Simulation summary

β-Si3N4(0001) with 6.0 NH2/nm² and 6.0 NH/nm², band of the antisymmetric Si-N stretch of NH bonded to two Si (one mode per cell) at the reacting site before the step N-H* + Hf(NEtMe)4 → N-Hf(NEtMe)3* + HNEtMe, 1.5 nm² surface cell by GGA-PBEsol -> mean bond distance of the stretching bonds 1.719 Å
gaseous SbCl2(OEt), name: dichloro(ethoxo)antimony by ωB97M-V//ωB97X-D3(BJ) (remark: not checked against measurements) -> ionisation energy (vertical) 10.46 eV, EA (adiabatic) 1.49 eV, negative-ion vertical detachment energy 3.30 eV
SiH2F* -> SiH2* + F* on PtSi(011) with Si termination, in the b < a < c setting by harmonic transition-state theory on rev-vdW-DF2 (remark: this method missed its lab check on barriers) -> decadic logarithm of the forward rate coefficient in s⁻¹ at 200 °C 6.3, decadic logarithm of the forward rate coefficient in s⁻¹ at 300 °C 7.3, decadic logarithm of the forward rate coefficient in s⁻¹ at 400 °C 8.0, log10 of the reverse rate constant in s⁻¹ at 300 °C, per site at unit coverages 4.8
SiF3N(CH3)2 adspecies on the Si-terminated (011) surface of IrSi (cell axes b < a < c) by rev-vdW-DF2 -> nearest-neighbour N_ads–Si_surf distance 2.08 Å, longest intra-adsorbate C-N bond length 1.51 Å, N–Si bond length in the adsorbate 1.78 Å, longest intra-adsorbate Si-F bond length 1.59 Å
a free-standing (100) film of 6 cation layers cut from antipolar orthorhombic (Pbca) ZrO2, indexed on a 10.1 × 5.3 × 5.1 Å cell, 2×1 cell, bare by r²SCAN+rVV10 (remark: not checked against measurements) -> surface stress f along the 10.17 Å cell axis (f > 0 for tension) 0.12 N/m, in-plane surface stress normal to the 10.17 Å lattice vector (positive = tensile) 2.19 N/m, surface shear stress magnitude along the 10.17 Å cell vector 1.67 N/m
IrAl (CsCl prototype), Σ3 (111)[1-10] symmetric tilt grain boundary, Ir on Al site, one antisite atom per 0.62 nm², most stable site by r²SCAN -> closest Ir-Al contact of the antisite atom 2.42 Å, shortest Ir-Ir bond length at the antisite atom 2.68 Å, Bader partial charge of the Ir antisite defect atom -1.56 e, Voronoi volume of the Ir antisite 15.6 Å³
gaseous Ag(C2H4), name: (ethylene)silver by binary-encounter-Bethe (BEB) theory on Hartree-Fock orbitals with an ωB97M-V threshold (remark: not checked against measurements; Hartree-Fock's electronic state may differ from DFT's) -> total electron ionization (EI) cross-section maximum 10.6 Å², electron impact energy at maximum σ_ion 71 eV
O vacancy near the SiO2/4H-SiC(11-20) interface, at a depth of 3.9 Å in amorphous SiO2 from interface 1, 2-fold coordinated by Si by HSE (remark: one site in one model; one charge is only metastable; not converged with the cell's size; this method missed its lab check; includes rebonding) -> ΔQ (+2/0) 10.2 amu^½ Å
sapphire (alumina), interstitial oxygen next to interstitial oxygen, ground-state structure at each charge state q by r²SCAN (remark: the supercell may bias an open shell's anisotropy; not checked against measurements) -> slope of defect formation energy vs. (001) biaxial tensile strain, charge state +2, Fermi level at VBM -442 meV/%, strain derivative of the defect formation energy for uniaxial stress along [100] (tensile strain positive), charge state +2, E_F at the VBM, minimum over defect orientations -216 meV/%, maximum strain derivative of the defect formation energy over orientations, uniaxial tension along [100], charge state +2, Fermi level at the VBM -107 meV/%
gas-phase ligand exchange Mo(CH2CHCH2)Cp(CO)2 + Zn(C2H5)2 → Mo(C2H5)Cp(CO)2 + Zn(CH2CHCH2)(C2H5) by ωB97X-D3(BJ) -> reacting Mo-C bond length in reactant 1 2.20 Å, first-reactant Mayer bond order for the Mo–C bond that undergoes reaction 1.98, first reactant's Hirshfeld charge on molybdenum 0.38 e, d(Zn–C) of the reacting bond in the second reactant 1.96 Å, BO_Mayer(Zn–C) of the reacting bond in reactant 2 0.97, charge on the zinc centre in the second reactant by Hirshfeld partitioning 0.48 e
bare (0001) face of ruthenium, reaction Ru(chd)(CO)3 → C9H7O3Ru* + H* (by C-H scission; Ru(chd)(CO)3 = tricarbonyl(1,3-cyclohexadiene)ruthenium) at a full inhibitor layer of acetic acid (bound by AcOH → C2H3O2* + ½ H2; 7.6 per nm²), surface cell area 1.57 nm² by rev-vdW-DF2//r²SCAN+rVV10 (remark: not checked against measurements; a surface atom is drawn up, over an unknown barrier; from a constrained structure, not a true saddle; the inhibitors move aside, over an unknown barrier) -> transition-state energy relative to the separated reactants 5.69 eV, barrier height measured from the adsorbed state 6.08 eV, transition-state destabilization by the inhibitor (positive if raised), inhibited minus uninhibited surface at their respective best sites 8.09 eV
InMe3 adsorbed on hydroxylated wurtzite ZnO(0001), with 5.6 bridging OH per nm², intact molecule, surface coverage 0.92 nm^-2 by rev-vdW-DF2//r²SCAN+rVV10 (remark: not checked against measurements; the slab has an unscreened polarization field; at best metastable, as a reacted form is lower in r2SCAN+rVV10; a bond of the surface opens) -> E_ad (negative values indicate attraction to the surface) -1.12 eV
amorphous indium zinc oxide with an atomic In:Zn ratio of 1:1, In atom (bonded to 5 O; 2.59 Å from the defect) at interstitial H (charge -1; as a hydroxyl; nearest metals In at 2.6 Å, In at 2.6 Å, Zn at 2.7 Å, In at 2.7 Å and In at 2.9 Å) by r²SCAN (remark: such values missed their lab check, which had only other elements; a learned potential made the glass; it may ionize in a larger cell; metals trap two of the electrons, and in HSE06 such forms are almost never as stable as charge +1) -> QCC C_Q for In-115 -296 MHz, EFG tensor asymmetry 0.51
wet-etch step in which H3PO4 and H3O⁺ in water jointly break the Si-O bond of the SiO2 cluster model Si(OSiH3)(OH)2-OSiH3, 3 extra explicit H2O, [preassociated etchant] = 1 M, associative mechanism by r²SCAN-D4/SMD//B3LYP-D4 (remark: this method missed its lab check; the change with temperature is unreliable) -> base-10 logarithm of the per-bond Eyring rate in s⁻¹ at 80 °C and a pre-associated etchant concentration of 1 mol L⁻¹ 1.7, base-10 logarithm of the per-bond Eyring rate in s⁻¹ at 160 °C and a pre-associated etchant concentration of 1 mol L⁻¹ 1.8
Cu(111) (clean surface), ordered monolayer of the alcohol C8H18O (R-OH → RO* + ½ H2, R = octyl), coverage 5.21 molecules nm⁻², 2 per surface cell by optB88-vdW on rev-vdW-DF2 geometries (remark: not checked against measurements) -> grafting energy per molecule from the vapour onto the ungrafted surface (favourable when negative) -1.07 eV
gas-phase dissociation BMe2(OH2) → BMe2 + H2O by B2GP-PLYP-D3(BJ)//ωB97X-D3(BJ) (remark: not checked against measurements) -> bond dissociation energy at 0 K 0.14 eV